SnS2 (R-3m), +1% biaxial strain in the (10-10) plane / HSE06+D3(BJ) / calculated band gap 2.21 eV [lab value: unstrained SnS2 (P-3m1): band gap 2.28 eV (single crystal, 300 K, indirect, XPS and IPES)]
HfTaS2Se2 (C2/m, #12), -2.25% (100) biaxial strain, out-of-plane dimension fixed / rev-vdW-DF2 / calculated band gap 0.00 eV
laitakarite (Bi4Se3), uniaxial strain ε = +2.4% along [0001] / HSEsol / calculated band gap 0.00 eV
Cd7ZnSeTe7 (R3m, #160) / vdW-DF2 / calculated band gap 0.19 eV